Computed values

ordered Mg0.2Zn0.8Se0.2Te0.8 [Imm2] by DFT (r2SCAN) => calculated smallest direct gap 1.907 eV
KZrF5 [Immm] by hybrid DFT (HSE06) => calculated smallest direct gap 8.319 eV
PbBe7S5Se3 [P3m1] by hybrid DFT (HSE06) => calculated smallest direct gap 1.055 eV
zinc-blende BeSe, -2.4% biaxial strain in the (111) plane by CAM-B3LYP => calculated smallest direct gap 8.359 eV, energy relative to the unstrained cell 15.12 meV/atom, mean in-plane stress, positive in tension -5.422 GPa; vs measured: unstrained BeSe (zincblende, F-43m): smallest direct gap 5.5 eV (direct gap at zone centre)
InBiO4 [P2/c], +3% biaxial strain in the (001) plane by hybrid DFT (HSE06) => calculated smallest direct gap 1.115 eV, energy relative to the unstrained cell 16.16 meV/atom, mean in-plane stress, positive in tension 6.351 GPa
RbBaAs [P6_3/mmc], on the lattice of KBaAs by DFT (r2SCAN) => calculated smallest direct gap 1.216 eV
rock-salt PbSe [Fm-3m], +1.5% shear strain between [110] and [001] by AK13 => calculated smallest direct gap 1.450 eV; vs measured: unstrained PbSe (rocksalt, Fm-3m): smallest direct gap 0.29 eV (300 K, direct)
NaKH2 [R3m] by hybrid DFT (HSE06) => calculated smallest direct gap 4.365 eV